1. C6H8Cl2N2Ni in P2/c, no. 13: r2SCAN+rVV10 mean bond length between the Ni site and its 2 nearest neighbours 1.894 Å